{"formula": "Mg2LaY2", "sg": "Cmcm, orthorhombic", "case": "(001) slab, 5.5 Å film", "xc": "GGA-PBEsol", "density of states N(E) averaged over approximately EF ± 0.2 eV [states/eV per atom]": 1.310}
{"formula": "La6AlSb2", "case": "(10-10) film, about 7 Å thick (on the ordered crystal's own axes)", "xc": "HSE", "density of states N(E) averaged over approximately EF ± 0.2 eV [states/eV per atom]": 1.272}
{"formula": "AlB2-type yttrium disilicide", "case": "(10-11) slab, 10.4 Å film", "xc": "MS-PBEl", "density of states N(E) averaged over approximately EF ± 0.2 eV [states/eV per atom]": 0.425}
{"formula": "Ba8Mg", "sg": "I4/mmm", "xc": "BEEF-vdW", "density of states N(E) averaged over approximately EF ± 0.2 eV [states/eV per atom]": 1.361}
{"formula": "vanadium", "case": "(111) film, about 8 Å thick, with Ti for the outermost V", "xc": "GGA-PBEsol", "density of states N(E) averaged over approximately EF ± 0.2 eV [states/eV per atom]": 1.521, "spin polarization ratio near the Fermi energy [%]": 18.10, "maximum site-projected spin moment [μ_B]": 0.437}
{"formula": "Ca4RhAu3", "sg": "R-3m, rhombohedral", "xc": "N12", "density of states N(E) averaged over approximately EF ± 0.2 eV [states/eV per atom]": 0.479}
{"formula": "HfPdNiAl", "sg": "P-3m1, trigonal", "case": "(10-10) slab, 10.8 Å film", "xc": "HSE", "density of states N(E) averaged over approximately EF ± 0.2 eV [states/eV per atom]": 0.407}
{"formula": "AuIn", "sg": "P63/mmc, hexagonal", "case": "(10-10) slab, 14.9 Å film", "xc": "r²SCAN+SOC", "remark": "doubtful", "density of states N(E) averaged over approximately EF ± 0.2 eV [states/eV per atom]": 0.386}
{"formula": "Rh6Zn5B", "sg": "Immm", "case": "(010) surface, 8.9 Å film", "xc": "HSE", "density of states N(E) averaged over approximately EF ± 0.2 eV [states/eV per atom]": 0.352}
{"formula": "manganese orthogermanate", "case": "(010) film, about 14 Å thick", "xc": "GGA-PBEsol", "remark": "not the ground state", "density of states N(E) averaged over approximately EF ± 0.2 eV [states/eV per atom]": 0.165, "spin polarization ratio near the Fermi energy [%]": 60.30, "maximum site-projected spin moment [μ_B]": 4.193}
{"formula": "Mg4YCu2", "sg": "R-3m, rhombohedral", "xc": "r²SCAN", "density of states N(E) averaged over approximately EF ± 0.2 eV [states/eV per atom]": 0.323}
{"formula": "TiAg2Al", "sg": "P4/mmm, tetragonal", "case": "(110) slab, 6.3 Å film", "xc": "r²SCAN+rVV10", "remark": "doubtful", "density of states N(E) averaged over approximately EF ± 0.2 eV [states/eV per atom]": 0.535}
{"formula": "GaAl2PAs2", "sg": "Immm, orthorhombic", "case": "(001) slab, 17.0 Å film", "xc": "HSE", "density of states N(E) averaged over approximately EF ± 0.2 eV [states/eV per atom]": 0.230}
{"formula": "Au8ZnAl2", "sg": "P-1", "case": "(100) surface, 9.0 Å film", "xc": "SOGGA", "remark": "doubtful: the cells may differ in a second way, such as a distortion that only some of them made, so their differences needn't come from the stated change", "density of states N(E) averaged over approximately EF ± 0.2 eV [states/eV per atom]": 0.289}
{"formula": "HfPtCuIn", "sg": "F-43m, cubic", "xc": "HSE", "density of states N(E) averaged over approximately EF ± 0.2 eV [states/eV per atom]": 0.230, "mean Fermi velocity ⟨vF⟩ [10⁵ m/s]": 5.319}
{"formula": "InSn5", "sg": "Cmmm, orthorhombic", "case": "(010) slab, 21.6 Å film", "xc": "HSE", "remark": "doubtful", "density of states N(E) averaged over approximately EF ± 0.2 eV [states/eV per atom]": 0.485}